Calculated properties

Crystal; System; Functional; Remark; Result
amorphous InGaZnO4; "Zn atom (bonded to 4 O; 3.36 Å from the defect) at an O vacancy holding two H (charge 0; as two H on metals; the missing O was bonded to 1 In and 2 Ga; nearest metals Ga at 2.0 Å, Ga at 2.0 Å, In at 2.4 Å, Zn at 2.9 Å and Zn at 3.0 Å)"; r2SCAN; "not checked against measurements; a learned potential made the glass; with the core hole its sign may differ"; "initial-state Zn 1s binding-energy shift (relative to its element's mean in the defect-free film) 0.14 eV; initial-state Zn 1s binding-energy shift (relative to the same atom without the defect) -0.23 eV"
amorphous SiO2 with 4.1 OH/nm²; "MoCl5 adsorbed on a full inhibitor layer of dichlorodimethylsilane (bound by SiMe2Cl2 + H* → SiC2H6Cl* + HCl; 2.8 per nm²), lateral cell area: 1.45 nm²"; optB88-vdW//r2SCAN+rVV10; "not checked against measurements; one patch of a glass that a learned potential made; the slab has a lower form"; molecular adsorption energy (negative if bound) -0.69 eV
amorphous HfO2 with 6.7 OH/nm²; "reaction [C4H9O3P]H* + Hf(NEtMe)4 → [C4H9O3P]Hf(NEtMe)3* + HNEtMe (Hf(NEtMe)4 = tetrakis(ethylmethylamido)hafnium) at a full inhibitor layer of butylphosphonic acid (bound by BuPO3H2 + OH* → PC4H10O3* + H2O; 3.3 per nm²), less one molecule per cell,, lateral cell area: 1.19 nm²"; r2SCAN+rVV10; "not checked against measurements; an unconfirmed saddle; one patch of a glass that a learned potential made"; "transition-state energy (relative to the separated reactants) -0.71 eV; activation barrier (from the adsorbed state) 0.61 eV"
NHNH adsorbed on the Ru (0001) facet; -; rev-vdW-DF2; -; "shortest bond from adsorbate N to surface Ru 2.06 Å; N-H bond length within the adsorbate 1.03 Å; N-N bond length within the adsorbate 1.39 Å"
C2H4 adsorbed on the Ni (111) facet; -; detailed balance with unit sticking on optB88-vdW//rev-vdW-DF2; the same calculation in rev-vdW-DF2 missed its lab check on binding energies; "log10 of the desorption rate constant in s⁻¹ (200 °C) 5.9; log10 of the desorption rate constant in s⁻¹ (300 °C) 7.8; log10 of the desorption rate constant in s⁻¹ (400 °C) 9.0"
dimerized Si(100) (2×1) with a monolayer of H, one on each dimer atom; "C atom (in C5H6F3O2; bonded to H and 2 C) of reacted trifluoroacetylacetone (enol) (turned into C5H6F3O2 (with H from the slab, on Si)), adsorption density 0.85 nm⁻²"; r2SCAN ΔSCF on r2SCAN+rVV10 geometries; "not checked against measurements; other products may be lower"; "core-level C 1s binding-energy shift (relative to C bonded to H and 2 C in gaseous Htfac) -2.04 eV; initial-state part of the C 1s shift (relative to C bonded to H and 2 C in gaseous Htfac) -0.74 eV; final-state (screening) part of the C 1s shift (relative to C bonded to H and 2 C in gaseous Htfac) -1.30 eV"
MoO2Cl2 adsorbed on the Mo (110) facet; -; r2SCAN+rVV10//rev-vdW-DF2; the same calculation in rev-vdW-DF2 missed its lab check on binding energies; "harmonic free energy of adsorption at 10 Pa (200 °C) -4.16 eV; harmonic free energy of adsorption at 10 Pa (300 °C) -3.88 eV; harmonic free energy of adsorption at 10 Pa (400 °C) -3.60 eV"